Calculated properties

[r2SCAN+rVV10] film of LiBr(100) (Fm-3m) on FeSi(100) (P2₁3): work of separation per unit area = 0.598 J m⁻², shortest interfacial contact distance = 2.47 angstrom, interfacial dipole energy = -0.807 eV